Calculated properties

At the r2SCAN level, Sr<sub>4</sub>Al<sub>6</sub>O<sub>12</sub>Te sodalite shows a G of 39 GPa and a Young's modulus of elasticity of 101 GPa.

At the r2SCAN level, NaBaHg6 (space group P-6m2) shows a G of 6 GPa and a Young's modulus of elasticity of 18 GPa.

At the r2SCAN level, Ba3ZnTa2O9 (space group P-3m1) shows a G of 74 GPa and a Young's modulus of elasticity of 190 GPa.

According to r2SCAN, the indium aluminum oxide In<sub>2</sub>Al<sub>4</sub>O<sub>9</sub> (space group No. 165) has a G of 109 GPa and a Young's modulus of elasticity of 282 GPa.